Simulation summary

* Cu2CdSnTe3S [Cm]: HSE06+D3 heat of formation -0.30 eV/atom
* triclinic RbBi4Cu3W8O32 [P-1, no. 2]: r2SCAN heat of formation -1.92 eV/atom